Simulation summary

With hybrid DFT (HSE06), we obtain for LaSc2Ga2 (I4/mmm) a cell volume per atom of 24.3 Å³ per atom.